formula & system & method & remark & C 1s core-level binding energy (CLBE, from the surface's pre-adsorption vacuum level, aligned to one measured peak) [eV] \\
\hline
hydroxylated monoclinic ZrO2(-111), with 4.5 bridging OH per nm² & C atom (bonded to 2 H, C and Al, and to Zr of the surface) of intact adsorbed AlEt3, coverage 0.75 per nm² & r²SCAN ΔSCF on r²SCAN+rVV10 geometries & its lab check passed, but had no case like this; a bond of the surface opens & 288.14 \\
hydroxyl-terminated monoclinic HfO$_2$ ($\bar{1}$11) (terminal OH: 2.3 nm⁻², bridging OH: 2.3 nm⁻², H$_2$O: 2.3 nm⁻²) & C atom (bonded to 3 H and N; one of 4 alike) of intact adsorbed Hf(NEtMe)4, coverage 0.76 per nm² & r²SCAN ΔSCF on r²SCAN+rVV10 geometries & its lab check passed, but had no case like this; at best metastable, as a reacted form is lower; a bond of the surface opens & 289.94 \\
amorphous SiO$_2$ after drying, with 1.4 free OH/nm² and exposed, strained Si centers & C atom (bonded to N and 3 C; one of 2 alike) of intact adsorbed SiH2(NHtBu)2, coverage 0.69 per nm² & r²SCAN ΔSCF on r²SCAN+rVV10 geometries & its lab check passed, but had no case like this; one small patch, and a learned potential made the glass; the surface is metastable, as it has a lower form & 292.43 \\
hydroxylated α-Al$_2$O$_3$(0001) termination with 15.3 μ-OH/nm² & C atom (in a molecule with no bond to the surface; bonded to 3 H and C; one of 4 alike) of intact adsorbed Si(OEt)4, coverage 0.73 per nm² & HSE06 ΔSCF on r²SCAN+rVV10 geometries & its lab check passed, but had no case like this & 289.63 \\